Calculated properties

Task: estimate the r2SCAN result for a Mo substitutional on Ta (Mo_Ta) in L21 TaCo₂Al (1 in 8).
Answer: mean density of states in a window of roughly ±0.4 eV centred on EF 0.198 states/eV per atom, spin polarization around the Fermi energy 96.99 %, cell spin magnetic moment 17 μB and largest local spin magnetic moment μ_spin 1.240 μB

Task: estimate the HSE06 result for a neutral Ti vacancy (site 3 of 3) in Zr2Ti3NbN6 in Pm (24-atom cell).
Answer: mean density of states in a window of roughly ±0.4 eV centred on EF 0.265 states/eV per atom

Q: What does r2SCAN give for an Au substitutional on Ir (Au_Ir) (next to 3 In and 6 Y) in Y₃Ir₂In₄ in P-6, hexagonal (16.7% Au)?
A: The mean density of states in a window of roughly ±0.4 eV centred on EF is 0.522 states/eV per atom.

Task: estimate the optB88-vdW result for a Lu substitutional on Au (Lu_Au) in TiAu₂ in I4/mmm, tetragonal (1 in 18).
Answer: mean density of states in a window of roughly ±0.4 eV centred on EF 0.803 states/eV per atom, spin polarization around the Fermi energy 29.18 %, cell spin magnetic moment 6.616 μB and largest local spin magnetic moment μ_spin 0.962 μB

Task: estimate the PBEsol result for a Be substitutional on In (Be_In) (11-fold site) in Pt₂In₃ in P-3m1, trigonal (1 in 18).
Answer: mean density of states in a window of roughly ±0.4 eV centred on EF 0.256 states/eV per atom

Task: estimate the r2SCAN result for a Ru substitutional on Ti (Ru_Ti) (site 2 of 3) in Ti₂S₃ in R-3, rhombohedral (1 in 12).
Answer: mean density of states in a window of roughly ±0.4 eV centred on EF 0.580 states/eV per atom

Task: estimate the LDA result for a Ni substitutional on Ir (Ni_Ir) (next to 3 Al and 6 Th) in ThIrAl in P31m, trigonal (1 in 9).
Answer: mean density of states in a window of roughly ±0.4 eV centred on EF 0.639 states/eV per atom

Task: estimate the r2SCAN-L result for cubic Laves phase LaAl₂ in Fd-3m, cubic.
Answer: mean density of states in a window of roughly ±0.4 eV centred on EF 0.550 states/eV per atom

Q: What does TPSS give for Zr₆SnGeSi₂ in Amm2, orthorhombic?
A: The mean density of states in a window of roughly ±0.4 eV centred on EF is 0.739 states/eV per atom.

Q: What does PBEsol give for GdCo₉Si₂ in I4₁/amd, tetragonal?
A: The mean density of states in a window of roughly ±0.4 eV centred on EF is 1.238 states/eV per atom, the spin polarization around the Fermi energy is -37.67 %, the G_VRH is 90.61 GPa, the Hill-averaged Young's modulus is 235.9 GPa, the C11 is 322.4 GPa and the C12 is 145.3 GPa.

Task: estimate the r2SCAN+rVV10 result for a Bi substitutional on Ta (Bi_Ta) in Ta₂NbMoSe₈ in P-6m2, hexagonal (25% Bi).
Answer: mean density of states in a window of roughly ±0.4 eV centred on EF 0.509 states/eV per atom

Q: What does WC give for Np₂Pd₂In in P4/mbm, tetragonal (remark: not the ground state)?
A: The mean density of states in a window of roughly ±0.4 eV centred on EF is 2.872 states/eV per atom, the spin polarization around the Fermi energy is 77.88 % and the largest local spin magnetic moment μ_spin is 3.407 μB.

Task: estimate the GAM result for a Ga substitutional on Al (Ga_Al) (site 1 of 2) in Co₂NiCuAl₄ in Amm2, orthorhombic (1 in 16).
Answer: mean density of states in a window of roughly ±0.4 eV centred on EF 0.553 states/eV per atom

Q: What does HISS give for a neutral vanadium vacancy (Vac_V) (site 3 of 3) in TaV₅C₆ in C2/m, monoclinic (36-atom cell)?
A: The mean density of states in a window of roughly ±0.4 eV centred on EF is 0.317 states/eV per atom.

Q: What does HSE06 give for an As substitutional on P (As_P) in SrPdP in P6₃/mmc, hexagonal (1 in 8) (remark: doubtful)?
A: The mean density of states in a window of roughly ±0.4 eV centred on EF is 0.281 states/eV per atom.

Task: estimate the HSE06 result for Ta₂NbB₆ in P-31m, trigonal.
Answer: mean density of states in a window of roughly ±0.4 eV centred on EF 0.269 states/eV per atom